First-principles data

We ran r2SCAN+rVV10 on the reaction [C8H17O3P]H* + RuO4 → [C8H17O3P]RuO3(OH)* at a full inhibitor layer of octylphosphonic acid (bound by OctPO3H2 → PC8H18O3* + ½ H2; 5.4 per nm²), less one molecule per cell, on bare copper(111) (surface cell area 1.48 nm²) (remark: the reference layer relaxed to a lower form) and found that its shorter reacting H-O distance at the transition state is 1.18 angstrom, its larger reactive H-O separation at the transition state is 1.24 angstrom and its reacting Ru-O distance at the transition state is 2.82 angstrom.

When the reaction [C4H9O3P]H* + MoO2Cl2 → [C4H9O3P]MoOCl2(OH)* at a full inhibitor layer of butylphosphonic acid (bound by BuPO3H2 → PC4H10O3* + ½ H2; 5.4 per nm²), less one molecule per cell, on bare cobalt(0001) (surface cell area 1.47 nm²) is calculated with r2SCAN+rVV10, the shorter reacting H-O distance at the transition state is 1.18 angstrom, the larger reactive H-O separation at the transition state is 1.23 angstrom and the reacting Mo-O distance at the transition state is 3.05 angstrom.